Relaxed structures from a DFT study of these cases:
- an O vacancy with added 2 H near the interface of SiO2 on Si(001) (model 2)
- an O vacancy near the interface of SiO2 on Si(001) (model 2)

They can include metastable forms and reference structures, such as a clean host or a free molecule. Learned potentials proposed many of the starting structures, and made any amorphous part.

A periodic cell (H8O83Si167, charge +2), relaxed in r2SCAN:
258
Lattice="12.1738 0 0 0 12.1738 0 0.0833 -0.0539 29.9199" pbc="T T T"
H 12.126 8.162 0.048
Si 9.062 6.936 0.185
Si 4.129 5.24 0.636
Si 7.032 10.734 0.554
O 7.846 7.913 0.659
Si 0.924 0.405 0.831
O 8.607 5.55 0.89
O 3.88 6.788 1.04
H 3.51 1.223 1.108
Si 10.068 3.001 1.091
Si 11.157 7.743 1.077
O 2.035 11.413 1.136
Si 4.896 1.748 1.205
Si 0.033 4.088 1.204
Si 10.903 11.637 1.271
Si 7.313 8.821 1.938
O 2.98 9.087 1.874
Si 6.136 0.047 2.211
Si 8.729 4.585 2.212
Si 1.126 2.329 2.305
Si 4.735 3.751 2.351
Si 3.538 7.635 2.396
Si 2.505 10.55 2.444
Si 9.91 1.145 2.486
Si 12.048 6.057 2.451
Si 10.985 9.638 2.46
Si 6.732 4.263 3.522
Si 5.578 7.987 3.502
Si 7.916 0.655 3.636
Si 9.023 9.174 3.619
Si 4.341 11.486 3.61
Si 2.955 3.001 3.672
Si 1.789 6.666 3.69
Si 10.263 5.452 3.808
Si 0.627 10.21 3.821
Si 11.635 1.807 3.879
Si 6.116 6.111 4.89
Si 3.665 1.154 4.97
Si 7.292 2.47 4.99
Si 2.378 4.83 5.043
Si 9.626 7.337 5.041
Si 4.925 9.702 5.012
Si 8.477 10.982 5.014
Si 0.035 12.094 5.125
Si 10.951 3.65 5.155
Si 1.211 8.416 5.16
Si 4.275 5.467 6.304
Si 1.88 0.553 6.414
Si 5.47 1.817 6.351
Si 9.092 3.027 6.428
Si 7.84 6.69 6.402
Si 11.486 7.877 6.427
Si 3.088 9.081 6.4
Si 6.689 10.346 6.404
Si 10.319 11.529 6.401
Si 0.6 4.262 6.478
Si 6.074 -0.005 7.742
Si 4.859 3.647 7.715
Si 3.662 7.257 7.743
Si 9.717 1.183 7.761
Si 1.228 2.388 7.766
Si 8.477 4.864 7.771
Si 12.122 6.078 7.813
Si 7.259 8.515 7.77
Si 10.918 9.716 7.779
Si 2.463 10.907 7.771
Si 7.899 0.572 9.114
Si 11.563 1.77 9.117
Si 3.043 3.025 9.114
Si 6.66 4.24 9.13
Si 1.81 6.703 9.115
Si 5.442 7.9 9.135
Si 9.088 9.108 9.127
Si 0.6 10.322 9.114
Si 4.268 11.55 9.127
Si 10.3 5.453 9.157
Si 3.638 1.187 10.49
Si 7.261 2.379 10.467
Si 10.923 3.59 10.467
Si 2.414 4.864 10.453
Si 6.069 6.086 10.49
Si 9.706 7.308 10.497
Si 1.201 8.52 10.504
Si 4.836 9.73 10.502
Si 8.497 10.931 10.495
Si 12.165 12.122 10.51
Si 9.09 2.956 11.811
Si 0.58 4.245 11.794
Si 4.23 5.475 11.827
Si 6.662 10.348 11.847
Si 1.829 0.547 11.876
Si 5.451 1.777 11.865
Si 7.889 6.719 11.857
Si 11.528 7.932 11.861
Si 3.008 9.152 11.884
Si 10.333 11.492 11.874
Si 1.223 2.426 13.137
Si 8.483 4.816 13.1
Si 12.103 6.064 13.142
Si 9.664 1.125 13.206
Si 4.862 3.644 13.169
Si 3.639 7.306 13.188
Si 7.325 8.585 13.227
Si 10.955 9.714 13.331
Si 5.985 12.109 13.262
Si 2.387 10.919 13.352
Si 11.554 1.802 14.431
Si 3.054 3.007 14.512
Si 6.697 4.269 14.506
Si 10.253 5.437 14.476
Si 1.747 6.716 14.451
Si 5.49 7.95 14.526
Si 7.814 0.506 14.593
Si 9.116 9.149 14.708
Si 0.571 10.327 14.793
Si 4.217 11.46 14.752
Si 2.503 4.92 15.738
Si 7.306 2.442 15.822
Si 10.922 3.587 15.775
Si 6.346 6.193 15.812
Si 9.375 7.108 15.894
Si 12.097 0.164 16.005
Si 3.639 1.24 15.974
Si 1.1 8.343 16.052
Si 4.839 9.561 16.132
Si 8.459 10.971 16.14
O 7.844 6.637 16.461
Si 0.56 4.426 16.993
Si 4.187 6.055 16.998
Si 9.239 2.645 17.131
Si 10.033 0.337 17.2
Si 5.513 1.943 17.216
Si 11.424 7.242 17.204
Si 3.186 8.241 17.315
Si 1.724 0.991 17.356
Si 6.743 9.959 17.543
O 12.099 5.805 17.605
O 5.041 3.221 18.129
O 6.084 0.89 18.31
H 2.034 12.006 18.277
O 8.899 3.435 18.553
Si 1.206 2.985 18.697
Si 4.268 4.496 18.684
O 11.229 7.83 18.703
O 3.04 8.539 18.933
O 10.13 10.141 18.983
Si 6.13 11.622 19.034
H 0.685 11.678 19.02
O 2.747 3.769 19.327
Si 10.485 11.664 19.299
Si 7.188 8.452 19.415
O 6.273 7.087 19.493
Si 10.251 8.668 19.638
O 8.76 8.055 19.684
O 4.66 11.37 19.689
O 12.226 11.697 19.786
O 4.852 4.934 20.12
Si 8.976 3.243 20.158
O 7.258 11.694 20.211
H 2.765 3.864 20.294
O 10.548 2.98 20.481
Si 2.978 8.33 20.538
O 8.143 1.937 20.589
H 6.739 9.241 20.588
Si 5.418 6.361 20.681
O 9.839 12.131 20.697
O 2.455 0.034 20.816
Si 12.119 2.927 20.791
O 8.373 4.476 21.01
O 4.105 7.258 21.029
O 1.472 7.925 20.962
O 11.053 8.87 21.019
Si 3.784 11.247 21.029
Si 8.297 0.41 21.068
Si 0.909 0.049 21.234
O 3.276 9.743 21.247
O 0.336 1.51 21.502
O 11.645 6.535 21.848
Si 12.233 8.027 21.758
O 0.315 4.074 21.854
O 6.376 5.954 21.916
Si 7.415 4.757 22.316
O 4.65 11.682 22.294
O 0.605 11.179 22.357
H 8.092 0.235 22.503
O 6.649 3.38 22.713
Si 12.053 5.321 22.821
O 0.236 8.761 23.191
O 8.287 5.209 23.598
Si 12.238 10.312 23.623
O 4.978 1.596 23.719
O 1.168 5.765 23.657
Si 4.643 0.028 23.83
O 10.709 10.779 23.812
O 10.862 5.073 23.851
Si 6.141 2.645 24.079
O 3.168 11.944 24.437
Si 9.482 4.735 24.599
O 9.544 3.127 24.749
O 5.742 11.451 24.715
O 7.328 1.83 24.825
O 8.213 10.621 24.777
O 5.584 6.374 24.911
O 6.302 8.902 24.927
O 0.981 10.604 24.914
O 5.516 3.775 25.025
O 3.236 5.21 24.974
Si 9.722 11.084 25.068
Si 1.65 5.389 25.153
O 9.656 0.519 25.283
Si 6.742 10.386 25.386
Si 8.815 1.89 25.481
Si 4.744 5.108 25.471
Si 2.429 11.02 25.541
O 0.971 3.959 25.555
Si 6.062 7.603 25.846
O 3.329 9.724 25.885
O 9.307 5.463 26.038
O 1.262 6.607 26.15
O 10.322 10.147 26.23
O 2.94 2.504 26.475
O 7.43 7.23 26.619
Si 1.394 2.907 26.73
O 0.48 1.545 26.796
O 4.894 7.908 26.921
O 2.209 11.787 26.938
O 8.726 2.223 27.05
O 6.707 10.495 27.013
H 3.624 2.577 27.149
O 4.747 5.149 27.084
Si 8.321 6.022 27.219
Si 3.756 8.986 27.281
O 12.04 8.491 27.482
Si 1.105 7.409 27.561
Si 11.151 9.86 27.581
Si 0.916 0.237 27.687
O 7.328 4.817 27.684
O 12.035 11.198 27.829
O 2.449 8.261 27.89
O 5.48 2.902 28.049
O 1.167 3.689 28.107
Si 5.801 4.5 28.114
O 5.532 0.279 28.253
O 4.429 10.041 28.32
Si 5.848 10.85 28.379
O 9.284 0.134 28.493
O 9.15 6.597 28.489
Si 8.871 1.701 28.56
O 0.932 6.259 28.701
O 10.03 9.777 28.77
Si 5.874 1.664 29.037
O 1.247 0.762 29.182
O 7.462 1.796 29.34
Si 1.329 4.772 29.276
O 9.887 2.631 29.401
O 5.514 5.115 29.574
Si 9.398 11.08 29.59
O 2.901 4.711 29.724

A periodic cell (H8O83Si167), relaxed in r2SCAN:
258
Lattice="12.1738 0 0 0 12.1738 0 0.0833 -0.0539 29.9199" pbc="T T T"
H 12.126 8.152 0.046
Si 9.068 6.926 0.179
Si 7.035 10.722 0.548
Si 4.137 5.227 0.636
O 7.849 7.9 0.653
Si 0.928 0.394 0.826
O 8.613 5.538 0.881
O 3.879 6.774 1.038
H 3.511 1.213 1.097
Si 10.069 2.99 1.082
Si 11.159 7.734 1.077
O 2.036 11.4 1.133
Si 4.898 1.735 1.202
Si 0.035 4.08 1.201
Si 10.906 11.626 1.267
Si 7.314 8.809 1.934
O 2.976 9.074 1.867
Si 6.135 0.032 2.207
Si 8.732 4.575 2.207
Si 1.126 2.319 2.301
Si 4.736 3.737 2.351
Si 3.537 7.624 2.395
Si 2.503 10.537 2.443
Si 9.91 1.135 2.478
Si 12.048 6.047 2.451
Si 10.983 9.63 2.46
Si 6.734 4.253 3.52
Si 5.576 7.979 3.5
Si 7.915 0.644 3.631
Si 9.021 9.164 3.617
Si 4.339 11.474 3.609
Si 2.954 2.992 3.671
Si 1.789 6.658 3.691
Si 10.261 5.443 3.807
Si 0.625 10.202 3.821
Si 11.633 1.797 3.875
Si 6.114 6.102 4.889
Si 3.661 1.144 4.968
Si 7.29 2.458 4.986
Si 2.377 4.821 5.044
Si 9.624 7.328 5.042
Si 4.921 9.692 5.013
Si 8.473 10.972 5.014
Si 0.031 12.086 5.126
Si 10.95 3.64 5.153
Si 1.207 8.409 5.161
Si 5.466 1.807 6.348
Si 4.273 5.461 6.305
Si 1.876 0.547 6.416
Si 9.09 3.016 6.424
Si 7.837 6.682 6.402
Si 11.484 7.87 6.431
Si 3.081 9.078 6.402
Si 6.684 10.338 6.406
Si 10.315 11.522 6.403
Si 0.598 4.253 6.479
Si 6.067 -0.013 7.744
Si 4.854 3.636 7.713
Si 3.656 7.255 7.743
Si 9.711 1.175 7.764
Si 1.224 2.381 7.771
Si 8.472 4.851 7.766
Si 12.12 6.069 7.814
Si 7.255 8.508 7.772
Si 10.914 9.71 7.784
Si 2.457 10.905 7.779
Si 7.888 0.57 9.116
Si 11.557 1.762 9.121
Si 3.04 3.019 9.119
Si 6.654 4.229 9.126
Si 1.809 6.695 9.118
Si 5.434 7.9 9.137
Si 9.083 9.102 9.132
Si 0.593 10.323 9.124
Si 4.262 11.546 9.136
Si 10.294 5.439 9.151
Si 3.634 1.183 10.503
Si 7.246 2.374 10.475
Si 10.916 3.581 10.469
Si 2.413 4.857 10.461
Si 6.053 6.075 10.477
Si 9.697 7.289 10.489
Si 1.201 8.516 10.502
Si 4.838 9.729 10.516
Si 8.491 10.933 10.497
Si 12.154 12.123 10.528
Si 9.079 2.952 11.812
Si 0.576 4.231 11.794
Si 4.234 5.457 11.838
Si 7.864 6.714 11.836
Si 11.523 7.913 11.843
Si 1.825 0.546 11.89
Si 5.439 1.781 11.889
Si 3.008 9.138 11.892
Si 6.663 10.367 11.862
Si 10.312 11.501 11.892
Si 8.445 4.817 13.079
Si 12.106 6.056 13.133
Si 9.639 1.141 13.235
Si 1.22 2.426 13.157
Si 4.844 3.636 13.214
Si 3.642 7.287 13.193
Si 7.324 8.583 13.21
Si 10.936 9.688 13.303
Si 5.991 12.127 13.295
Si 2.389 10.906 13.352
Si 11.545 1.803 14.439
Si 10.224 5.441 14.419
Si 6.698 4.26 14.533
Si 1.768 6.644 14.455
Si 5.498 7.961 14.515
Si 3.028 3.01 14.57
Si 7.793 0.565 14.663
Si 9.102 9.153 14.696
Si 0.548 10.287 14.745
Si 4.21 11.475 14.765
Si 10.926 3.641 15.726
Si 2.476 4.901 15.849
Si 6.348 6.206 15.8
Si 9.391 7.104 15.875
Si 12.113 0.106 15.951
Si 3.59 1.221 16.021
Si 7.299 2.502 15.96
Si 1.133 8.303 15.994
Si 4.855 9.575 16.128
Si 8.504 10.992 16.134
O 7.858 6.642 16.44
Si 4.242 6.053 17.014
Si 0.499 4.367 17.096
Si 10.099 0.372 17.191
Si 9.345 2.668 17.183
Si 11.474 7.225 17.168
Si 5.411 2.01 17.28
Si 3.214 8.222 17.282
Si 1.638 0.947 17.36
Si 6.776 10.01 17.517
O 12.046 5.784 17.693
O 4.793 3.206 18.197
H 1.926 11.891 18.213
O 6.011 0.94 18.349
Si 0.249 2.52 18.491
O 9.083 3.449 18.634
O 11.367 8.06 18.558
Si 4.223 4.593 18.797
O 3.022 8.528 18.899
H 0.707 11.663 19.038
Si 6.136 11.66 19.023
O 10.048 10.232 19.109
Si 10.516 11.756 19.294
O 2.697 4.468 19.366
Si 7.329 8.523 19.375
O 6.327 7.245 19.539
O 8.88 7.977 19.494
Si 10.317 8.714 19.562
O 4.689 11.316 19.695
O 0.071 11.64 19.813
O 5.173 4.959 20.067
Si 8.986 3.302 20.244
O 7.268 11.761 20.196
H 2.562 4.384 20.314
Si 2.989 8.288 20.498
O 8.063 2.026 20.605
H 7.092 9.345 20.583
O 9.855 0.123 20.665
Si 5.507 6.416 20.672
O 2.468 -0.004 20.821
Si 12.066 2.877 20.802
O 10.448 3.087 20.895
Si 8.298 0.497 21.039
O 8.289 4.565 20.988
O 4.113 7.209 20.977
O 1.493 7.884 20.962
O 11.075 8.805 20.98
Si 3.786 11.206 21.014
Si 0.917 0.036 21.235
O 3.296 9.694 21.232
O 0.32 1.467 21.564
Si 0.072 7.973 21.732
O 11.666 6.48 21.834
O 0.422 4.023 21.853
O 6.405 6.087 21.988
Si 7.398 4.835 22.324
O 4.645 11.633 22.297
O 0.646 11.139 22.358
H 8.111 0.28 22.475
O 6.611 3.469 22.745
Si 12.097 5.254 22.783
O 0.221 8.717 23.173
O 8.318 5.218 23.608
Si 0.083 10.272 23.597
O 4.999 1.581 23.692
O 1.184 5.748 23.655
Si 4.652 0.015 23.809
O 10.908 5.032 23.842
O 10.731 10.758 23.812
Si 6.133 2.659 24.066
O 3.185 11.944 24.45
Si 9.52 4.724 24.58
O 5.752 11.444 24.71
O 7.333 1.845 24.803
O 9.565 3.118 24.764
O 8.225 10.594 24.77
O 5.604 6.343 24.927
O 6.307 8.885 24.924
O 0.999 10.551 24.903
O 3.236 5.215 25.016
O 5.481 3.73 25.07
Si 1.644 5.379 25.147
Si 9.733 11.069 25.05
O 9.648 0.503 25.275
Si 6.749 10.374 25.37
Si 8.815 1.882 25.464
Si 4.746 5.09 25.49
Si 2.437 10.997 25.523
O 0.984 3.945 25.567
Si 6.08 7.586 25.841
O 3.354 9.711 25.874
O 9.34 5.45 26.034
O 1.243 6.594 26.15
O 10.322 10.141 26.23
O 2.94 2.454 26.52
O 7.453 7.22 26.611
Si 1.399 2.893 26.738
O 0.484 1.53 26.797
O 4.915 7.895 26.923
O 2.202 11.75 26.93
O 8.713 2.197 27.041
O 6.714 10.483 27.003
O 4.758 5.145 27.106
H 3.644 2.638 27.152
Si 8.348 6.009 27.203
Si 3.771 8.972 27.269
O 12.046 8.485 27.489
Si 1.11 7.4 27.555
Si 11.151 9.851 27.577
Si 0.923 0.219 27.68
O 7.347 4.813 27.683
O 12.031 11.191 27.837
O 2.461 8.248 27.874
O 5.498 2.899 28.055
O 1.161 3.678 28.114
Si 5.822 4.496 28.122
O 5.54 0.269 28.249
O 4.439 10.028 28.314
Si 5.858 10.838 28.367
O 9.29 0.121 28.492
O 9.166 6.588 28.483
Si 8.873 1.686 28.551
O 0.949 6.255 28.705
O 10.03 9.764 28.767
Si 5.88 1.652 29.036
O 1.259 0.745 29.177
O 7.469 1.779 29.343
Si 1.337 4.764 29.277
O 9.888 2.621 29.389
O 5.533 5.106 29.585
Si 9.402 11.067 29.588
O 2.913 4.697 29.715

A periodic cell (H8O83Si167, charge +2), relaxed in HSE06:
258
Lattice="12.1738 0 0 0 12.1738 0 0.0833 -0.0539 29.9199" pbc="T T T"
H 12.101 8.139 0.063
Si 9.042 6.926 0.209
Si 7.037 10.729 0.568
Si 4.127 5.242 0.654
O 7.832 7.903 0.688
Si 0.923 0.399 0.855
O 8.599 5.544 0.922
Si 10.06 2.998 1.114
O 3.903 6.786 1.073
Si 11.138 7.732 1.098
H 3.512 1.215 1.158
Si 4.901 1.739 1.232
Si 0.021 4.087 1.225
O 2.036 11.417 1.166
Si 10.906 11.63 1.3
O 2.981 9.084 1.896
Si 7.309 8.82 1.959
Si 6.144 0.039 2.228
Si 8.73 4.581 2.24
Si 1.122 2.33 2.317
Si 4.74 3.748 2.364
Si 3.542 7.637 2.417
Si 9.913 1.141 2.506
Si 12.039 6.054 2.472
Si 10.984 9.629 2.482
Si 2.507 10.546 2.464
Si 6.731 4.258 3.541
Si 5.579 7.993 3.523
Si 9.021 9.173 3.635
Si 4.346 11.482 3.623
Si 7.918 0.651 3.653
Si 2.956 2.999 3.678
Si 1.786 6.665 3.701
Si 10.261 5.449 3.83
Si 0.627 10.204 3.836
Si 11.637 1.807 3.892
Si 6.117 6.111 4.901
Si 3.667 1.153 4.975
Si 7.292 2.467 5.002
Si 2.378 4.827 5.048
Si 4.927 9.703 5.028
Si 8.478 10.98 5.027
Si 9.623 7.338 5.054
Si 0.035 12.091 5.132
Si 10.952 3.647 5.168
Si 1.211 8.412 5.173
Si 4.274 5.466 6.307
Si 1.881 0.552 6.415
Si 5.469 1.815 6.357
Si 9.093 3.025 6.436
Si 7.839 6.689 6.411
Si 11.485 7.875 6.434
Si 3.088 9.08 6.407
Si 6.691 10.347 6.414
Si 10.322 11.527 6.407
Si 0.602 4.262 6.485
Si 6.074 -0.004 7.745
Si 4.859 3.647 7.716
Si 3.662 7.255 7.744
Si 9.719 1.181 7.763
Si 1.231 2.386 7.766
Si 8.477 4.863 7.774
Si 12.122 6.077 7.816
Si 7.259 8.515 7.774
Si 10.919 9.715 7.782
Si 2.463 10.907 7.772
Si 7.9 0.571 9.111
Si 11.565 1.769 9.113
Si 3.044 3.025 9.112
Si 6.659 4.24 9.128
Si 1.811 6.704 9.113
Si 5.441 7.9 9.134
Si 9.088 9.107 9.125
Si 0.601 10.321 9.112
Si 4.267 11.551 9.124
Si 10.299 5.453 9.156
Si 2.415 4.865 10.446
Si 3.638 1.187 10.485
Si 7.261 2.377 10.459
Si 10.924 3.589 10.459
Si 6.069 6.086 10.484
Si 9.706 7.308 10.492
Si 1.202 8.52 10.5
Si 4.835 9.731 10.495
Si 8.497 10.932 10.489
Si 12.166 12.122 10.503
Si 9.091 2.952 11.799
Si 0.58 4.246 11.781
Si 4.23 5.477 11.818
Si 7.888 6.719 11.848
Si 6.661 10.351 11.835
Si 1.829 0.546 11.866
Si 5.454 1.776 11.854
Si 11.527 7.933 11.852
Si 3.009 9.155 11.875
Si 10.334 11.491 11.864
Si 1.222 2.428 13.119
Si 8.484 4.812 13.081
Si 12.102 6.064 13.127
Si 9.664 1.123 13.192
Si 4.866 3.644 13.151
Si 3.638 7.309 13.175
Si 7.324 8.589 13.209
Si 10.956 9.716 13.32
Si 2.387 10.92 13.34
Si 5.984 12.108 13.251
Si 11.555 1.802 14.41
Si 1.743 6.721 14.433
Si 3.055 3.008 14.484
Si 6.701 4.266 14.486
Si 10.254 5.427 14.455
Si 5.491 7.956 14.506
Si 7.816 0.504 14.576
Si 9.113 9.151 14.686
Si 4.216 11.462 14.738
Si 0.573 10.328 14.779
Si 2.508 4.922 15.703
Si 7.309 2.438 15.802
Si 10.925 3.581 15.758
Si 6.351 6.196 15.779
Si 9.373 7.105 15.857
Si 12.104 0.168 15.981
Si 3.636 1.25 15.95
Si 1.094 8.343 16.038
Si 4.837 9.562 16.113
Si 8.457 10.97 16.121
O 7.846 6.638 16.427
Si 0.569 4.429 16.957
Si 4.191 6.062 16.951
Si 9.242 2.634 17.111
Si 10.037 0.332 17.165
Si 5.509 1.954 17.19
Si 11.411 7.235 17.177
Si 1.723 1.012 17.332
Si 3.184 8.235 17.287
Si 6.733 9.975 17.524
O 12.102 5.805 17.552
O 5.052 3.244 18.086
O 6.054 0.901 18.292
H 2.043 12.041 18.263
O 8.9 3.403 18.541
Si 4.28 4.514 18.646
Si 1.219 3.012 18.677
O 11.177 7.765 18.688
O 3.037 8.5 18.908
O 10.229 10.132 18.923
Si 6.119 11.638 19.016
H 0.707 11.723 19.015
O 2.764 3.784 19.29
Si 10.513 11.662 19.261
Si 7.178 8.492 19.412
O 6.292 7.11 19.491
Si 10.267 8.675 19.618
O 8.752 8.14 19.704
O 4.663 11.383 19.693
O 0.069 11.742 19.77
Si 8.993 3.233 20.147
O 4.861 4.955 20.079
O 7.262 11.709 20.174
H 2.804 3.854 20.255
O 10.571 2.992 20.446
Si 2.984 8.314 20.515
O 8.18 1.928 20.606
H 6.699 9.282 20.57
Si 5.434 6.368 20.662
O 9.842 12.098 20.653
O 2.461 0.035 20.817
Si 12.134 2.962 20.776
Si 8.313 0.39 21.045
O 8.386 4.463 20.998
O 4.123 7.262 21.015
O 1.486 7.9 20.953
O 11.085 8.871 20.987
Si 3.781 11.241 21.024
Si 0.915 0.081 21.226
O 3.265 9.737 21.204
O 0.371 1.551 21.483
Si 0.077 8.037 21.749
O 0.301 4.105 21.847
O 6.388 5.94 21.891
O 11.643 6.559 21.881
Si 7.426 4.747 22.3
O 4.633 11.644 22.305
O 0.578 11.232 22.354
H 8.114 0.184 22.476
O 6.655 3.378 22.701
Si 12.045 5.334 22.837
O 0.263 8.8 23.162
O 8.293 5.194 23.585
Si 0.071 10.339 23.615
O 5.008 1.573 23.691
O 1.16 5.755 23.679
Si 4.658 0.012 23.831
O 10.712 10.775 23.828
O 10.856 5.079 23.864
Si 6.142 2.645 24.064
O 3.196 11.954 24.467
Si 9.475 4.739 24.609
O 5.763 11.437 24.705
O 7.331 1.858 24.832
O 9.55 3.136 24.778
O 8.223 10.601 24.803
O 5.578 6.367 24.916
O 6.308 8.889 24.947
O 0.997 10.629 24.895
O 5.481 3.768 24.989
O 3.221 5.223 24.998
Si 9.725 11.083 25.081
Si 1.638 5.391 25.177
O 9.642 0.52 25.274
Si 6.747 10.373 25.399
Si 8.815 1.894 25.493
Si 4.735 5.101 25.468
O 0.964 3.965 25.59
Si 2.431 11.034 25.552
Si 6.049 7.592 25.858
O 3.314 9.733 25.908
O 9.279 5.472 26.041
O 1.242 6.61 26.166
O 10.333 10.164 26.249
O 2.924 2.498 26.493
O 7.402 7.215 26.65
O 0.468 1.553 26.836
Si 1.386 2.911 26.76
O 4.869 7.898 26.915
O 2.195 11.799 26.944
O 6.694 10.497 27.023
O 8.73 2.201 27.064
O 4.757 5.126 27.078
H 3.613 2.57 27.159
Si 8.303 6.012 27.239
Si 3.745 8.981 27.292
O 12.036 8.496 27.502
Si 1.094 7.411 27.575
Si 11.151 9.866 27.601
Si 0.912 0.24 27.71
O 7.321 4.799 27.701
O 2.44 8.258 27.9
O 12.039 11.198 27.853
O 5.465 2.889 28.073
O 1.178 3.693 28.137
Si 5.793 4.484 28.123
O 5.511 0.263 28.282
O 4.434 10.018 28.337
Si 5.843 10.839 28.394
O 9.294 0.138 28.531
O 9.126 6.583 28.514
Si 8.865 1.697 28.58
O 0.922 6.262 28.715
O 10.032 9.784 28.787
Si 5.86 1.649 29.054
O 1.246 0.75 29.207
O 7.449 1.778 29.343
Si 1.318 4.781 29.301
O 9.861 2.637 29.428
O 5.494 5.107 29.574
Si 9.403 11.079 29.616
O 2.88 4.732 29.771
